MgAl2O4 spinel (Fd-3m), Au on Al's site by hybrid DFT (HSE06) (remark: this charge state isn't settled) -> nearest-neighbour distance dNN of Au (neighbour: O), charge -1 2.14 angstrom, off-center displacement of Au (charge state -1) 0.00 angstrom, nearest-neighbour distance dNN of Au (neighbour: O), charge -2 2.10 angstrom, off-center displacement of Au (charge state -2) 0.74 angstrom, nearest-neighbour distance dNN of Au (neighbour: O), charge -4 2.54 angstrom, off-center displacement of Au (charge state -4) 0.68 angstrom